Compound & Symmetry & Case & Method & Result & experiment \\
\hline
Ca5Au4 & P21/c & - & r2SCAN+rVV10 & ρ$_{calc}$ 7.09 g cm⁻³; E$_{hull}$ (compound itself excluded from the hull) 0 meV atom⁻¹; cohesive energy per atom 3.68 eV/atom; Fermi-level density of states 0.49 per eV per atom & - \\
A15 Zr3Au & Pm-3n & - & DFT (r2SCAN) & ρ$_{calc}$ 9.36 g cm⁻³; E$_{hull}$ (compound itself excluded from the hull) -33 meV atom⁻¹; cohesive energy per atom 5.48 eV/atom; Fermi-level density of states 0.93 per eV per atom & - \\
hcp Dy & P63/mmc & - & DFT (r2SCAN) & ρ$_{calc}$ 8.36 g cm⁻³; Fermi-level density of states 0.87 per eV per atom & density = 8.551 g/cm³ (hcp, 297 K) \\
m = 4 monophosphate tungsten bronze W$_{2}$O$_{8}$P & - & - & DFT (r2SCAN) & ρ$_{calc}$ 5.71 g cm⁻³; E$_{hull}$ (compound itself excluded from the hull) -3 meV atom⁻¹; cohesive energy per atom 6.17 eV/atom; Fermi-level density of states 0.22 per eV per atom & - \\
tetragonal Al$_{4}$Ba & I4/mmm & - & DFT (r2SCAN) & ρ$_{calc}$ 3.45 g cm⁻³; cohesive energy per atom 3.56 eV/atom; Fermi-level density of states 0.232 per eV per atom & density = 3.54 g/cm³ (X-ray density) \\
Li3VS4 & I-42m & - & DFT (r2SCAN) & ρ$_{calc}$ 2.02 g cm⁻³; E$_{hull}$ (compound itself excluded from the hull) 17 meV atom⁻¹; cohesive energy per atom 3.90 eV/atom & - \\
AlGeTe & R-3m & - & r2SCAN+rVV10 & ρ$_{calc}$ 4.47 g cm⁻³; E$_{hull}$ (compound itself excluded from the hull) -27 meV atom⁻¹; cohesive energy per atom 3.77 eV/atom & - \\
Er2Cu2Pb & Cmmm & - & DFT (r2SCAN) & ρ$_{calc}$ 10.55 g cm⁻³; E$_{hull}$ (compound itself excluded from the hull) 17 meV atom⁻¹; Fermi-level density of states 0.62 per eV per atom & - \\
tetragonal CoCaN & P4$_{2}$/mmc & - & DFT (r2SCAN) & ρ$_{calc}$ 4.20 g cm⁻³; E$_{hull}$ (compound itself excluded from the hull) -21 meV atom⁻¹; cohesive energy per atom 4.58 eV/atom & - \\
Ga4GeS4 & Pa-3 & - & DFT (r2SCAN) & ρ$_{calc}$ 4.17 g cm⁻³; E$_{hull}$ (compound itself excluded from the hull) 8 meV atom⁻¹; cohesive energy per atom 3.69 eV/atom & - \\
orthorhombic Mn$_{4}$Zr$_{3}$Ge$_{4}$ & Immm & - & DFT (r2SCAN) & ρ$_{calc}$ 7.10 g cm⁻³; E$_{hull}$ (compound itself excluded from the hull) 42 meV atom⁻¹; cohesive energy per atom 4.71 eV/atom; Fermi-level density of states 0.46 per eV per atom & - \\
tetragonal TiSc$_{2}$N$_{3}$ & I4/mmm & - & DFT (r2SCAN) & ρ$_{calc}$ 4.67 g cm⁻³; E$_{hull}$ (compound itself excluded from the hull) 22 meV atom⁻¹; cohesive energy per atom 6.60 eV/atom; Fermi-level density of states 0.23 per eV per atom & - \\
rhombohedral Ni$_{15}$Fe$_{2}$Y$_{2}$ & R$\bar{3}$m & - & DFT (r2SCAN) & ρ$_{calc}$ 8.25 g cm⁻³; E$_{hull}$ (compound itself excluded from the hull) 40 meV atom⁻¹; cohesive energy per atom 4.79 eV/atom; Fermi-level density of states 0.91 per eV per atom & - \\
austenitic GaFeNi$_{2}$ & - & - & DFT (r2SCAN) & ρ$_{calc}$ 8.69 g cm⁻³; E$_{hull}$ (compound itself excluded from the hull) 29 meV atom⁻¹; cohesive energy per atom 4.42 eV/atom; Fermi-level density of states 0.93 per eV per atom & - \\
orthorhombic SnTe & Pnma & - & r2SCAN+rVV10 & ρ$_{calc}$ 6.35 g cm⁻³; E$_{hull}$ (compound itself excluded from the hull) 13 meV atom⁻¹; cohesive energy per atom 3.26 eV/atom & SnTe (Fm-3m): density = 6.48 g/cm³, cohesive energy = 568 kJ/mol (heats of formation) \\
tetragonal PtTm$_{2}$N$_{2}$ & I4/mmm & - & hybrid DFT (HSE06) & ρ$_{calc}$ 13.13 g cm⁻³; E$_{hull}$ (compound itself excluded from the hull) -3 meV atom⁻¹ & - \\
TiSn2O6 & P42/mnm & - & r2SCAN+rVV10 & ρ$_{calc}$ 6.14 g cm⁻³; E$_{hull}$ (compound itself excluded from the hull) 31 meV atom⁻¹; cohesive energy per atom 5.61 eV/atom & - \\
tetragonal MoZrP & P4/nmm & - & DFT (r2SCAN) & ρ$_{calc}$ 6.82 g cm⁻³; E$_{hull}$ (compound itself excluded from the hull) 329 meV atom⁻¹; cohesive energy per atom 5.65 eV/atom; Fermi-level density of states 0.48 per eV per atom & - \\
orthorhombic ZrHf$_{2}$N$_{4}$ & Cmcm & - & DFT (r2SCAN) & ρ$_{calc}$ 9.99 g cm⁻³; E$_{hull}$ (compound itself excluded from the hull) -5 meV atom⁻¹; cohesive energy per atom 7.22 eV/atom & - \\
orthorhombic ordered Cu$_{2}$Sn$_{0.5}$Ge$_{0.5}$ & Cmcm & - & DFT (r2SCAN) & ρ$_{calc}$ 8.57 g cm⁻³; E$_{hull}$ (compound itself excluded from the hull) 34 meV atom⁻¹; cohesive energy per atom 3.75 eV/atom; Fermi-level density of states 0.33 per eV per atom & - \\
W3Ni3C & Fd-3m & - & DFT (r2SCAN) & ρ$_{calc}$ 14.75 g cm⁻³; E$_{hull}$ (compound itself excluded from the hull) 74 meV atom⁻¹; cohesive energy per atom 6.51 eV/atom; Fermi-level density of states 0.85 per eV per atom & - \\
monoclinic ordered CdSiAs$_{1.5}$P$_{0.5}$ & C2 & - & DFT (r2SCAN) & ρ$_{calc}$ 4.80 g cm⁻³; E$_{hull}$ (compound itself excluded from the hull) 3 meV atom⁻¹; cohesive energy per atom 3.16 eV/atom & - \\
trigonal Sc$_{3}$SeS$_{2}$ & P$\bar{3}$m1 & spin-unpolarized & DFT (r2SCAN) & ρ$_{calc}$ 4.15 g cm⁻³; Fermi-level density of states 0.525 per eV per atom & - \\
orthorhombic SnAlAgS$_{4}$ & Imma & - & r2SCAN+rVV10 & ρ$_{calc}$ 4.44 g cm⁻³; E$_{hull}$ (compound itself excluded from the hull) 6 meV atom⁻¹; cohesive energy per atom 3.97 eV/atom & - \\
trigonal Bi$_{2}$La$_{3}$Se & P$\bar{3}$m1 & - & DFT (PBEsol) & ρ$_{calc}$ 7.78 g cm⁻³; E$_{hull}$ (compound itself excluded from the hull) 17 meV atom⁻¹; Fermi-level density of states 0.38 per eV per atom & - \\
orthorhombic AuPdCa$_{4}$ & Pmn2$_{1}$ & - & DFT (r2SCAN) & ρ$_{calc}$ 4.61 g cm⁻³; E$_{hull}$ (compound itself excluded from the hull) 20 meV atom⁻¹; cohesive energy per atom 3.22 eV/atom; Fermi-level density of states 0.66 per eV per atom & - \\
monoclinic ZrCu$_{2}$Sr$_{2}$S$_{5}$ & C2/m & - & DFT (r2SCAN) & ρ$_{calc}$ 4.44 g cm⁻³; E$_{hull}$ (compound itself excluded from the hull) -40 meV atom⁻¹; cohesive energy per atom 4.83 eV/atom & - \\
rock-salt YS & - & - & DFT (r2SCAN) & ρ$_{calc}$ 4.76 g cm⁻³; E$_{hull}$ (compound itself excluded from the hull) -28 meV atom⁻¹; cohesive energy per atom 5.80 eV/atom; Fermi-level density of states 0.45 per eV per atom & density = 4.95 g/cm³ \\
cubic InHg$_{7}$ & Fm$\bar{3}$m & - & DFT (r2SCAN) & ρ$_{calc}$ 11.80 g cm⁻³; E$_{hull}$ (compound itself excluded from the hull) 8 meV atom⁻¹; cohesive energy per atom 0.71 eV/atom; Fermi-level density of states 0.18 per eV per atom & - \\
ZrCuSiAs-type MnLaAsO & P4/nmm & - & DFT (r2SCAN) & ρ$_{calc}$ 6.15 g cm⁻³; E$_{hull}$ (compound itself excluded from the hull) -174 meV atom⁻¹; cohesive energy per atom 5.42 eV/atom & - \\
rhombohedral Y$_{6}$C$_{3}$Te$_{2}$ & R$\bar{3}$m & - & DFT (r2SCAN) & ρ$_{calc}$ 5.46 g cm⁻³; E$_{hull}$ (compound itself excluded from the hull) 31 meV atom⁻¹; cohesive energy per atom 5.62 eV/atom; Fermi-level density of states 0.26 per eV per atom & - \\
tetragonal Pb$_{4}$NaS$_{5}$ & I4/m & - & r2SCAN+rVV10 & ρ$_{calc}$ 6.78 g cm⁻³; E$_{hull}$ (compound itself excluded from the hull) 11 meV atom⁻¹; cohesive energy per atom 3.61 eV/atom; Fermi-level density of states 0.36 per eV per atom & - \\